Formula; System; Theory; Remark; Concentration of defects at which the phonon thermal conductivity at 300 K falls by 10% [per cm³]; Concentration of defects at which the phonon thermal conductivity at 300 K falls by 50% [per cm³]
4H-SiC; substitutional F on the C site (F_C), 4H polytype, hexagonal (h) C site, charge +1, F relaxed off the site, no free-carrier scattering, averaged over directions; HSE06 (partly with r²SCAN force constants) + T-matrix and Boltzmann transport; "the same calculation in r2SCAN missed its lab check on dopants that give free carriers; the defect's scattering is probably a little low; from a small supercell, whose images affect the defect strongly"; 1.8e+18; 3.8e+19